orthorhombic VNiB (vanadium nickel boride) (space group Pnma) by r2SCAN => bulk modulus 280 GPa
SrAg2Se2 (space group P-3m1) by r2SCAN => bulk modulus 53 GPa
orthorhombic intermetallic SrAg5In7 (space group Imm2) by r2SCAN+rVV10 => bulk modulus 68 GPa
tetragonal Cs4InI5 (cesium indium iodide) (space group I4) by r2SCAN+rVV10 => bulk modulus 11 GPa
tetragonal intermetallic CaMn4Al8 (space group I4/mmm) by r2SCAN => bulk modulus 82 GPa
hexagonal intermetallic GdNi2Zn3 (space group P6/mmm) by r2SCAN => bulk modulus 116 GPa
trigonal Mg2B (magnesium boride) (space group P-3m1) by r2SCAN => bulk modulus 68 GPa
orthorhombic LiInGeO4 (space group Pnma) by r2SCAN => bulk modulus 104 GPa
tetragonal Mg2Ir5GeB2 (space group P4/mbm) by r2SCAN => bulk modulus 245 GPa
rhombohedral YScO2 (yttrium scandium oxide) (space group R-3m) by r2SCAN => bulk modulus 123 GPa
hexagonal intermetallic CaLaIn (space group P6_3/mmc) by r2SCAN => bulk modulus 40 GPa
orthorhombic BaCu3Si2 (barium copper silicide) (space group Cmcm) by r2SCAN => bulk modulus 90 GPa
rhombohedral CaScTi(PO4)3 (space group R3c) by r2SCAN+U => bulk modulus 126 GPa
Ga9As8N (space group P1) by r2SCAN => bulk modulus 78 GPa
Mg2FeF6 (space group P42/mnm) by r2SCAN+U => bulk modulus 107 GPa
AgGa15Ge4Sb8Te4 (space group Cm) by r2SCAN+rVV10 => bulk modulus 55 GPa
monoclinic intermetallic Hf2Bi (space group C2/m) by r2SCAN+rVV10 => bulk modulus 107 GPa
tetragonal Cu16Mg7PdGe8Te32 (space group I-42m) by r2SCAN+rVV10 => bulk modulus 54 GPa
orthorhombic Cd2ZnTe2Se (space group Imm2) by r2SCAN+rVV10 => bulk modulus 49 GPa
tetragonal Mg2TeS (space group I-42d) by r2SCAN+rVV10 => bulk modulus 49 GPa
SmInS3 (space group Pnma) by r2SCAN+rVV10 => bulk modulus 89 GPa
monoclinic V15CoC8 (vanadium cobalt carbide) (space group Cm) by r2SCAN => bulk modulus 228 GPa
YB12 (space group Fm-3m) by r2SCAN => bulk modulus 223 GPa
orthorhombic Nb3Mo2O12 (niobium molybdenum oxide) (space group Pbcn) by r2SCAN => bulk modulus 62 GPa
orthorhombic Ti2Ta3B6 (titanium tantalum boride) (space group Cmmm) by r2SCAN => bulk modulus 276 GPa
orthorhombic KV4O10 (potassium vanadium oxide) (space group Cmcm) by r2SCAN => bulk modulus 70 GPa
orthorhombic ScTa2C3 (scandium tantalum carbide) (space group Immm) by r2SCAN => bulk modulus 282 GPa
triclinic Fe19Si12O48 (space group P-1) by r2SCAN => bulk modulus 135 GPa
tetragonal CuHgAuSnTe4 (space group I-4) by r2SCAN+rVV10 => bulk modulus 52 GPa
cubic intermetallic V2MnCo3Ga2 (space group Pn-3m) by r2SCAN => bulk modulus 177 GPa
tetragonal intermetallic Li2SmAu3 (space group P4/mmm) by r2SCAN => bulk modulus 65 GPa
tetragonal AgMg2InTe4 (silver magnesium indium telluride) (space group I-42m) by PBEsol => bulk modulus 40 GPa